DFT results

A $\mathrm{Si_{In}}$ center (site 3 of 3) in AlIn$_6$P$_7$ (C2, #5) (1/12 substitution) was studied in HSE06, where its computed largest energy gap near the Fermi level equals 1.606 eV and its computed energy separation between the highest filled and lowest empty states equals 0.000 eV.